DFT results

At the r2SCAN on HSE06 geometries level, the B-S pair (B_{Si}–S_{C}) in 4H-SiC (P6_3mc) (4H polytype, charge 0, spin 1/2, on the hexagonal site of C and the hexagonal site of Si, about Cs symmetry, nucleus: B with 3 C at 1.69 Å and 1 S at 2.09 Å, part of the defect, 3.61 Å from the atom with the most spin) (remark: the cell is far too small for this state; sensitive to the k-mesh) shows a ¹¹B quadrupolar coupling constant CQ of 2.87 MHz and a N↑ − N↓ in the atom's Voronoi cell of 0.001 electrons.
According to DFT-HSE06, the Mg-vacancy pair (Mg_{B}–V_{B}) in BN (F-43m) (charge -1, spin 1/2, about C1 symmetry, nucleus: B with 4 N at 1.51 to 1.58 Å, 1.51 Å from the atom with the most spin) (remark: the ground state is unsure) has a ¹¹B quadrupolar coupling constant CQ of -0.49 MHz, a ηQ of 0.49, a N↑ − N↓ in the atom's Voronoi cell of -0.007 electrons, a Ns↑ − Ns↓ in the atom's PAW sphere of -0.004 electrons and a net p-electron spin within the atom's projector augmented-wave sphere of -0.012 electrons.